DFT results

With r2SCAN, we obtain for rhombohedral TiNbGaC (R-3m, no. 166) a formation enthalpy of -0.69 eV atom⁻¹.
Calculations on triclinic ZrNbI5 (P1, no. 1) with r²SCAN+D4 (remark: the crystal is unstable) yield an energy required to liberate iodine as a solid of 0.74 eV per I atom.
With r2SCAN, we obtain for monoclinic SrV2O6 (C2/c, no. 15) a magnetic moment of 0.00 Bohr magnetons per atom.
Calculations on rhombohedral Ba3Pb4Te5Se2 (R-3m, no. 166) with r²SCAN+rVV10 yield a mean atomic volume of 36.0 A^3/atom.
With HSE06, we obtain for HgSnF6 (R-3) a calculated bandgap of 4.51 eV.
Calculations on cubic KLi2LaF6 (Fm-3m, no. 225) with HSE06 yield a magnetic moment of 0.00 Bohr magnetons per atom.
Calculations on Heusler Rh2MnSi with PBE yield a max. atomic moment of 3.61 μ_B, a saturation magnetisation μ_0M_s of 1.02 T, an unsigned degree of spin polarisation at EF of 22 % and a ferromagnetic stabilization energy relative to the lowest competing magnetic order of 61 meV per magnetic atom.
With r2SCAN, we obtain for trigonal Rb2Pt7 (P-3m1, no. 164) a mean atomic volume of 19.6 A^3/atom.